{"formula": "monoclinic Rb2C6O4Br2·2H2O", "sg": "P2_1/c, monoclinic", "xc": "r2SCAN+rVV10", "avg. Bader charge (Rb) [e]": 0.89, "avg. Bader charge (H) [e]": 0.61, "avg. Bader charge (C) [e]": 0.57, "avg. Bader charge (O) [e]": -1.25, "avg. Bader charge (Br) [e]": -0.10}
{"formula": "PtGaTaO6", "sg": "P42nm", "xc": "r²SCAN", "electron density-of-states effective mass [m_e]": 0.64, "CB effective density of states at 300 K [cm^-3]": 1.3e+19, "energy separation to the next conduction band [eV]": 0.58, "hole effective mass [m_e]": 3.5, "effective hole mass for density of states calculations [m_e]": 8.2, "valence band effective density of states Nv at 300 K [cm^-3]": 5.9e+20}
{"formula": "orthorhombic V2Cr2Mn", "sg": "Cmcm, orthorhombic", "xc": "r²SCAN", "V 3d partial density of states at the Fermi level per eV per V atom": 0.59, "Cr 3d partial density of states at the Fermi level per eV per Cr atom": 0.26, "Mn 3d partial density of states at the Fermi level per eV per Mn atom": 0.29}
{"formula": "Y4Ni2Ag5", "sg": "P2/m", "xc": "r²SCAN", "avg. Bader charge (Y) [e]": 1.63, "avg. Bader charge (Ni) [e]": -1.20, "avg. Bader charge (Ag) [e]": -0.83}
{"formula": "orthorhombic Nb14WIr", "sg": "Cmmm, orthorhombic", "xc": "r²SCAN", "Bader volume averaged over Nb sites [Å^3]": 17.0, "Bader volume averaged over W sites [Å^3]": 20.1, "Bader volume averaged over Ir sites [Å^3]": 22.8}
{"formula": "orthorhombic MnCu4Ga", "sg": "Cmmm, orthorhombic", "xc": "r²SCAN", "interband contribution to ε2 at 0.5 eV": 33, "interband contribution to ε2 at 0.75 eV": 20, "interband contribution to ε2 at 1 eV": 19, "interband contribution to ε2 at 1.25 eV": 16, "interband contribution to ε2 at 1.5 eV": 17, "interband contribution to ε2 at 2 eV": 13}
{"formula": "orthorhombic Tb5CoSb2", "sg": "Pnma, orthorhombic", "xc": "r2SCAN+rVV10", "Tb 5d partial density of states at the Fermi level per eV per Tb atom": 0.47, "Co 3d partial density of states at the Fermi level per eV per Co atom": 0.23, "Sb 5s partial density of states at the Fermi level per eV per Sb atom": 0.004, "Sb 5p partial density of states at the Fermi level per eV per Sb atom": 0.056}
{"formula": "tetragonal Pd2RhSn", "sg": "P4/mmm, tetragonal", "xc": "r²SCAN", "ΔHf [eV/atom]": -0.4}
{"formula": "tetragonal NbPd9Sb2", "sg": "P4/mmm, tetragonal", "xc": "r²SCAN", "DOS at EF with SOC [per eV per atom]": 0.64}
{"formula": "tetragonal Sr2Pt4AgSn3", "sg": "P-4m2, tetragonal", "case": "119Sn Mössbauer spectrum", "xc": "r²SCAN", "average isomer shift relative to CaSnO3 or SnO2 [mm/s]": 1.69}
{"formula": "monoclinic Sr9Cu2Zn4O14", "sg": "C2/m, monoclinic", "xc": "r²SCAN", "electron effective mass along the b axis [m_e]": 0.37, "me* at 4° from a [m_e]": 0.50, "me* (4° from c*) [m_e]": 2.1}
{"formula": "Rb2ReO4", "sg": "C2/m", "xc": "r²SCAN", "abs(m_spin) on Re (SOC) [μ_B]": 0.28}
{"formula": "orthorhombic MgZnS2", "sg": "Pna2_1, orthorhombic", "xc": "r²SCAN", "electron density-of-states effective mass [m_e]": 0.25, "CB effective density of states at 300 K [cm^-3]": 3.1e+18, "energy separation to the next conduction band [eV]": 0.86, "hole effective mass [m_e]": 1.6, "effective hole mass for density of states calculations [m_e]": 3.1, "valence band effective density of states Nv at 300 K [cm^-3]": 1.3e+20}
{"formula": "tetragonal BaCa3Pd", "sg": "I4mm, tetragonal", "xc": "r2SCAN+rVV10", "L*": 82, "CIE a*": -5, "yellowness (b*)": 12, "chroma in the CIE L*a*b* colour space": 13}
{"formula": "tetragonal FeNiRh", "sg": "I4mm, tetragonal", "xc": "r²SCAN", "mean atomic volume [Å³ per atom]": 12}
{"formula": "monoclinic NaBi(SO4)2", "sg": "P2_1/m, monoclinic", "xc": "r²SCAN", "calculated direct band gap with SOC [eV]": 3.88}
{"formula": "cubic Na10YbSn12", "sg": "I-43m, cubic", "xc": "r²SCAN", "electron occupation of the 5p subshell per tin atom": 3.0, "Sn 5p-band center vs. VBM (occupied states) [eV]": -2.03}
{"formula": "monoclinic Rb8ZrMo6O24", "sg": "C2/m, monoclinic", "xc": "r²SCAN", "band gap pressure coefficient [meV/GPa]": 14.2, "calculated band gap volume deformation potential [eV]": -0.40, "calculated logarithmic volume derivative of the minimum direct bandgap [eV]": -0.60, "K [GPa]": 28.0}
{"formula": "monoclinic Pt8Al2Si", "sg": "C2/m, monoclinic", "xc": "r²SCAN", "hyperbolic spectral bandwidth Δ(ħω) [eV]": 0.00, "average interband dielectric loss factor ε″ over the 800–2500 nm band": 47}
{"formula": "orthorhombic Sc3Ga3Si", "sg": "Imm2, orthorhombic", "xc": "r²SCAN", "product of resistivity and electron mean free path along the least favourable axis [×10⁻¹⁶ Ω m²]": 22.5, "degree of transport spin polarisation [%]": 18}
{"formula": "orthorhombic CaYCu4", "sg": "Immm, orthorhombic", "xc": "r²SCAN", "elastic modulus c44 [GPa]": 21.8, "elastic modulus c55 [GPa]": 21.1, "elastic modulus c66 [GPa]": 16.4}
{"formula": "Cs4SiS4", "sg": "P42/nmc", "xc": "r2SCAN+rVV10", "electron eff. mass (ab plane) [m_e]": 0.69, "effective electron mass in the c direction [m_e]": 0.62}
{"formula": "tetragonal MoNi9Zn2", "sg": "P4/mmm, tetragonal", "xc": "r²SCAN", "ΔHf [eV/atom]": -0.1}
{"formula": "trigonal Y3As2Se", "sg": "P-3m1, trigonal", "xc": "r²SCAN", "interband contribution to ε2 at 0.5 eV": 27, "interband contribution to ε2 at 0.75 eV": 4.7, "interband contribution to ε2 at 1 eV": 1.6, "interband contribution to ε2 at 1.25 eV": 0.74, "interband contribution to ε2 at 1.5 eV": 0.47, "interband contribution to ε2 at 2 eV": 3.0}